formula, space group, case, method, remark, result
LiLa2NbO6, P21/c, holes, HSE06 with spin–orbit coupling, -, Seebeck coefficient at 900 K (doping 1e+18 per cm³) 866 μV/K; Seebeck coefficient at 900 K (doping 1e+19 per cm³) 668 μV/K; Seebeck coefficient at 900 K (doping 1e+20 per cm³) 469 μV/K; Seebeck coefficient at 900 K (doping 1e+21 per cm³) 272 μV/K
Sr2ZnBiAs, "P2_1/m, monoclinic", -, r2SCAN+rVV10, -, "rms displacement at 298 K (Sr, a) 0.141 Å; rms displacement at 298 K (Sr, b) 0.108 Å; rms displacement at 298 K (Sr, c) 0.115 Å; rms displacement at 298 K (Zn, a) 0.118 Å; rms displacement at 298 K (Zn, b) 0.124 Å; rms displacement at 298 K (Zn, c) 0.139 Å"
CsPr2Ag3Te5, "Cmcm, orthorhombic", -, r2SCAN+rVV10, -, "rms displacement at 298 K (Cs, a) 0.145 Å; rms displacement at 298 K (Cs, b) 0.141 Å; rms displacement at 298 K (Cs, c) 0.134 Å; rms displacement at 298 K (Ag, a) 0.139 Å; rms displacement at 298 K (Ag, b) 0.150 Å; rms displacement at 298 K (Ag, c) 0.157 Å"
YAgTe2, "P-42_1m, tetragonal", -, r2SCAN with spin–orbit coupling, "The undoped crystal's own electrons and holes change the coefficient by 10 μV/K or more up to 10¹⁸ per cm³ at 900 K, and the second set's often at heavier doping and lower temperature too. Those values hang on the gap, and on giving electrons and holes the same relaxation time. r2SCAN usually makes a gap too narrow. HSE06 gives these bands a gap of 1.38 eV", "undoped Seebeck coefficient (a, 600 K) 352 μV/K; undoped Seebeck coefficient (a, 900 K) 256 μV/K; undoped Seebeck coefficient (c, 600 K) -150 μV/K; undoped Seebeck coefficient (c, 900 K) -165 μV/K"